DFT results

MgTiPdIn (P4mm), germanium at the indium position, 1 out of 8 by PET-OMAD-S (machine-learned potential) → energy of substitution -0.17 eV